Calculated properties

## Sb2SrZn in Pnma
r2SCAN+rVV10 results
average Bader volume per Sr atom: 20.1 Å³
average Bader volume per Zn atom: 16.9 Å³
average Bader volume per Sb atom: 36.7 Å³

## AuBaMg4Zn2 in R-3m
r2SCAN results
ΔH_f: -0.22 eV per atom